DFT results

the Nb5SiAs2 (101) surface [I4/mcm, #140] (11.4-Å-thick slab) was studied in optB88-vdW, where its E_vac − EF equals 4.31 eV.